DFT results

Formula; Case; Method; Remark; Result
bare a-HfO2; "reaction [C6H7N]* + MoCl5 → [C6H7N]·MoCl5 at a full inhibitor layer of aniline (bound by aniline → C6H6N* + H*; 1.7 per nm²), lateral cell area 1.19 nm², under 10 Pa of gas"; transition-state theory on optB88-vdW//r2SCAN+rVV10; "not checked against measurements; one patch of a glass that a learned potential made; with estimated vibrations"; "Arrhenius activation energy at 400 °C, relative to the adsorbed state 1.66 eV; base-10 logarithm of the unimolecular rate constant from the adsorbed state in s⁻¹ at 400 °C 0.7; log10 of the reaction probability per surface collision at 400 °C -6.6"
amorphous Al2O3 with 7.2 OH/nm²; "reaction O-H* + Ru(EtCp)2 → O-Ru(EtCp)* + EtCpH (Ru(EtCp)2 = bis(ethylcyclopentadienyl)ruthenium) at a full inhibitor layer of acetic acid (bound by AcOH + OH* → C2H3O2* + H2O; 5.4 per nm²), less one molecule per cell,, lateral cell area 1.11 nm², under 10 Pa of gas"; transition-state theory on ωB97M-V//r2SCAN+rVV10; "not checked against measurements; from a constrained structure, not a true saddle; one patch of a glass that a learned potential made; the reference layer relaxed to a lower form; the slab has a lower form; with estimated vibrations"; "Arrhenius activation energy at 250 °C, relative to the adsorbed state 2.54 eV; base-10 logarithm of the unimolecular rate constant from the adsorbed state in s⁻¹ at 250 °C -12.6; decadic logarithm of the reverse reaction rate constant, k in s⁻¹, at 250 °C 8.3; log10 of the reaction probability per surface collision at 250 °C -22.5"
amorphous TiO2 with 4.1 OH per nm²; reaction O-H* + Ru(PhEt)(Et-chd) → O-Ru(PhEt)(Et-chd·H)* (Ru(PhEt)(Et-chd) = (1-ethyl-1,4-cyclohexadiene)(ethylbenzene)ruthenium), 1.46 nm² cell, gas at 10 Pa; transition-state theory on rev-vdW-DF2//r2SCAN+rVV10; "this method missed its lab check on sticking probabilities; a higher saddle may lie on the way; a lower path may exist; crowded by its periodic images; one patch of a glass that a learned potential made; the saddle covers only part of the step"; "Arrhenius activation energy at 250 °C, relative to the adsorbed state 0.81 eV; base-10 logarithm of the unimolecular rate constant from the adsorbed state in s⁻¹ at 250 °C 4.0; log10 of the site-normalised forward rate (s⁻¹) at 250 °C, reverse step neglected 0.5"
β-Si3N4(0001) with surface group densities of 6.0 nm⁻² (OH) and 6.0 nm⁻² (NH); reaction O-H* + MoCp2H2 → O-MoH(C5H5)2* + H2 (MoCp2H2 = bis(cyclopentadienyl)dihydridomolybdenum), lateral cell area 1.50 nm², under 10 Pa of gas; transition-state theory on rev-vdW-DF2//r2SCAN+rVV10; "this method missed its lab check on sticking probabilities; the slab has a lower form; with estimated vibrations"; "Arrhenius activation energy at 250 °C, relative to the adsorbed state 1.47 eV; base-10 logarithm of the unimolecular rate constant from the adsorbed state in s⁻¹ at 250 °C -1.0; decadic logarithm of the reverse reaction rate constant, k in s⁻¹, at 250 °C 0.0; log10 of the reaction probability per surface collision at 250 °C -12.3"
surface-methylated a-SiO2 mimicking SiOCH (per nm²: 2.8 Si-CH3, 1.4 OH) with O-WF5* grafted by reaction of WF6 at O-H* (byproduct HF); reaction WF5* + H2 → WHF4* + HF, lateral cell area 1.45 nm², under 10 Pa of gas; transition-state theory on rev-vdW-DF2//r2SCAN+rVV10; "not checked against measurements; one patch of a glass that a learned potential made; the slab may have a lower form"; "Arrhenius activation energy at 250 °C, relative to the adsorbed state 1.78 eV; base-10 logarithm of the unimolecular rate constant from the adsorbed state in s⁻¹ at 250 °C -7.7; decadic logarithm of the reverse reaction rate constant, k in s⁻¹, at 250 °C 10.2; log10 of the reaction probability per surface collision at 250 °C -20.0"
fluorine-terminated TiN(111) with fluorine on every site that the next nitrogen layer would occupy; reaction F* + SiMe3(NMe2) → NMe2* + SiMe3F (SiMe3(NMe2) = (dimethylamino)trimethylsilane), lateral cell area 0.93 nm², under 10 Pa of gas; transition-state theory on rev-vdW-DF2//r2SCAN+rVV10; "this method missed its lab check on sticking probabilities; a higher saddle may lie on the way; a structure isn't fully relaxed"; "Arrhenius activation energy at 250 °C, relative to the adsorbed state 3.10 eV; base-10 logarithm of the unimolecular rate constant from the adsorbed state in s⁻¹ at 250 °C -21.1; log10 of the reaction probability per surface collision at 250 °C -34.8"
pristine W(110); "reaction Mo(PhEt)2 → C16H19Mo* + H* (by C-H scission; Mo(PhEt)2 = bis(ethylbenzene)molybdenum) at a full inhibitor layer of ethanol (bound by EtOH → C2H5O* + ½ H2; 6.7 per nm²), less one molecule per cell,, lateral cell area 1.48 nm², under 10 Pa of gas"; transition-state theory on optB88-vdW//r2SCAN+rVV10; "not checked against measurements; an unconfirmed saddle; the inhibitors move aside, over an unknown barrier; the reference layer relaxed to a lower form; with estimated vibrations"; "Arrhenius activation energy at 250 °C, relative to the adsorbed state 1.17 eV; base-10 logarithm of the unimolecular rate constant from the adsorbed state in s⁻¹ at 250 °C 0.3; decadic logarithm of the reverse reaction rate constant, k in s⁻¹, at 250 °C 3.6; log10 of the reaction probability per surface collision at 250 °C -12.9"
pristine Mo(110); reaction WF6 → WF5* + F*, lateral cell area 1.12 nm², under 10 Pa of gas; transition-state theory on optB88-vdW//r2SCAN+rVV10; "r2SCAN+rVV10 missed its lab check on sticking probabilities; a higher saddle may lie on the way; a lower path may exist; the adsorbed molecule has a nearly broken bond"; "Arrhenius activation energy at 250 °C, relative to the adsorbed state 0.57 eV; base-10 logarithm of the unimolecular rate constant from the adsorbed state in s⁻¹ at 250 °C 7.2; log10 of the site-normalised forward rate (s⁻¹) at 250 °C, reverse step neglected 4.1"